Simulation summary

| Compound | Symmetry | Functional | Remark | Result |
|---|---|---|---|---|
| SrW$_4$O$_{12}$ | Im-3m, No. 229 | r²SCAN | without scattering by electrons; metallic, and in good metals electrons carry most of the heat; the lattice part leaves out scattering by electrons, so may be too high | κ$_{lat}$ along the a axis at 300 K from the phonon Boltzmann equation in r2SCAN 18.95 W/(m·K); κ$_L$ along b at 300 K (r2SCAN, phonon BTE) 18.95 W/(m·K); lattice thermal conductivity along [001] at 300 K obtained by solving the BTE with r2SCAN force constants 18.95 W/(m·K); κ$_L$ (avg., isotopically pure, 300 K, r2SCAN-BTE) 19.04 W/(m·K); largest principal value of the r2SCAN BTE lattice thermal conductivity tensor at 300 K 18.95 W/(m·K) |
| Ni$_8$Rh$_3$ | C2/m, No. 12 | r²SCAN | - | magnetic moment per atom 0.84 μB per atom |
| stannite CuZn2GaSe4 | I-42m | r2SCAN+rVV10 | - | heat of formation -0.69 eV per atom |
| Ti$_6$GeC$_4$As | P-6m2, No. 187 | anisotropic Eliashberg theory in r2SCAN | - | r2SCAN superconducting critical temperature from the anisotropic Eliashberg equations with any spin–orbit coupling (SOC) correction applied 0.2 K |